Computed values

Q: What does r²SCAN+rVV10 give for OH adsorbed on α-quartz SiO2(0001) with 9.7 geminal silanols per nm² (coverage 0.70 per nm², intact)?
A: The closest H···O hydrogen-bonding contact, surface O-H as donor is 1.69 angstrom and the largest O-H bond length change upon adsorption is 0.023 angstrom.